crystal	space group	system	theory	exfoliation energy in HSE06+MBD-FI [meV/Å²]
InSbSe₃	Cmc2₁	scheme: MBD-FI, parts: layers	HSE06+MBD-FI	12.0
TaNi₂Te₂	Pnma	scheme: MBD-FI, parts: layers	HSE06+MBD-FI (on r²SCAN+rVV10's structures)	23.41
AgAuCl4	C2/c	scheme: MBD-FI, parts: layers	HSE06+MBD-FI (on r²SCAN+D4's structures)	9.1
Sb(TeO3)Cl	Pnma	scheme: MBD-FI, parts: layers	HSE06+MBD-FI (on r²SCAN+D4's structures)	26.3
rhombohedral dibismuth tritelluride	R3̄m	scheme: MBD-FI, parts: layers	HSE06+MBD-FI (on r²SCAN+rVV10's structures)	15.0
InGeTe₃	P3̄1m	scheme: MBD-FI, parts: layers	HSE06+MBD-FI (on r²SCAN+rVV10's structures)	14.3
Ta₃Te₄Se₂	C2/m	scheme: MBD-FI, parts: layers	HSE06+MBD-FI (on r²SCAN+rVV10's structures, with its gain from restacking)	25.75
Ge₃AsP₂	C2/m	scheme: MBD-FI, parts: layers	HSE06+MBD-FI	16.4